Calculated properties

Sc7Te (Cmcm), Cl substituting for Te, 1 in 4 by r²SCAN => substitution energy 0.34 eV
rhombohedral LiLuS2 (No. 166), substitutional nitrogen on the sulfur site, 1 in 14 by r²SCAN => substitution energy 3.64 eV
hexagonal BaRh3Ge2 (No. 191), substitutional yttrium on the barium site, 1 in 6 by PET-OMAD-S (machine-learned potential) => substitution energy -0.85 eV
tetragonal Ru4RhAl5 (No. 123), substitutional cobalt on the ruthenium site (site 1 of 2), 1 in 16 by PBEsol => substitution energy 0.08 eV
Hf5S3Se5Te2 (P3m1), I substituting for Se (site 2 of 5), 1 in 15 by optB88-vdW (remark: doubtful: it includes the strain energy of another functional's geometry) => substitution energy 0.49 eV
tetragonal W4C3 (No. 139), substitutional phosphorus on the carbon site (site 2 of 2), 1 in 15 by r²SCAN+SOC => substitution energy 1.74 eV
Cr3Si-type Mo3Al, substitutional lead on the molybdenum site, 1 in 24 by HSE06 => substitution energy 3.97 eV
hexagonal tantalum diboride, substitutional oxygen on the boron site, 1 in 16 by r²SCAN (remark: doubtful) => substitution energy 0.74 eV
monoclinic Ge2SnF8 (No. 12), substitutional hydrogen on the fluorine site (site 3 of 3), 1 in 24 by r²SCAN+rVV10 => substitution energy 3.32 eV
La2NiAl4Ge2 (I4/mmm), Ca substituting for La, 1 in 8 by HSE06 => substitution energy 0.71 eV
cubic YRu4P12 (No. 204), substitutional antimony on the phosphorus site, 1 in 24 by MACE-MPA-0 (machine-learned potential) => substitution energy 1.44 eV
Ag2InAsTe4 (I-4), Bi substituting for As, 1 in 4 by TM => substitution energy -0.65 eV
Ag4Al7 (P1), Li substituting for Ag (site 2 of 4), 1 in 12 by HSE06 => substitution energy -0.52 eV
rhombohedral ordered Ge0.5Si5.5C (No. 160), substitutional oxygen on the carbon site (site 1 of 2), 1 in 6 by MACE-MPA-0 (machine-learned potential) (remark: doubtful) => substitution energy -3.57 eV
monoclinic Sr2Bi3 (No. 12), substitutional tin on the bismuth site (9-fold site), 1 in 15 by BLYP (remark: doubtful: it includes the strain energy of another functional's geometry) => substitution energy 0.44 eV
tetragonal Pd3Al (No. 127), substitutional gold on the palladium site (site 1 of 3), 1 in 24 by MS-B86bl (remark: doubtful: it includes the strain energy of another functional's geometry) => substitution energy 0.01 eV